Computed values

With DFT-r2SCAN, we obtain for trigonal RhPdPt (P3m1, No. 156) a sizes of spin moments (with spin-orbit coupling, Rh) of 0.78 μB, a sizes of spin moments (with spin-orbit coupling, Pd) of 0.35 μB, a sizes of spin moments (with spin-orbit coupling, Pt) of 0.30 μB and a net spin moment (with spin-orbit coupling) of 1.38 μB per formula unit.
Calculations on monoclinic Rh6B3As (P2_1/m, No. 11) with DFT-r2SCAN yield a calculated band gap of 0.00 eV.
With DFT-r2SCAN, we obtain for hexagonal VNiAs (P-62m, No. 189) a mean Bader charge (V) of 1.12 e, a mean Bader charge (Ni) of -0.16 e and a mean Bader charge (As) of -0.96 e.
Calculations on RbMgMnCl6 (C2) with DFT-HSE06 yield a sizes of the largest moments within atomic spheres (Mn) of 3.75 μB.
Calculations on monoclinic AgGeTaO5 (C2/c, No. 15) with DFT-r2SCAN yield an elastic constant (C11) of 97.0 GPa, an elastic constant (C12) of 93.9 GPa, an elastic constant (C13) of 58.6 GPa, an elastic constant (C22) of 234 GPa, an elastic constant (C23) of 96.2 GPa and an elastic constant (C33) of 220 GPa.
Calculations on tetragonal Li4TcH5 (I4/m, No. 87) with DFT-r2SCAN yield a mean electron mass of 0.85 electron masses.
With DFT-HSE06, we obtain for monoclinic Rb4K3F8 (C2/m, No. 12) a calculated band gap of 0.00 eV.
Calculations on tetragonal LaSbO (I4/mmm, No. 139) with DFT-r2SCAN yield an absorption of a small sphere in water (400 to 700 nm) of 33 μm²/μm³ and an absorption of a small sphere in water (700 to 1350 nm) of 1.7 μm²/μm³.
With DFT-r2SCAN, we obtain for tetragonal Ca2Rh5SnSi2 (P4/mbm, No. 127) a colour CIELAB (L*) of 78, a colour CIELAB (a*) of 1, a colour CIELAB (b*) of 9 and a colour CIELAB (C*) of 9.
With DFT-r2SCAN, we obtain for monoclinic Cs2Ca3F8 (C2/m, No. 12) an energy above hull of 90 meV/atom, a cohesive energy of 4.89 eV/atom and a density of 3.18 g/cm³.
With DFT-r2SCAN, we obtain for KVO3 (Pbcm) a distance to the next valence band of 0.00 eV.
With r2SCAN+rVV10, we obtain for monoclinic C20H12F4N2 (P2_1/c, No. 14) a mean Bader charge (C) of 0.22 e, a mean Bader charge (H) of 0.08 e, a mean Bader charge (N) of -1.28 e and a mean Bader charge (F) of -0.68 e.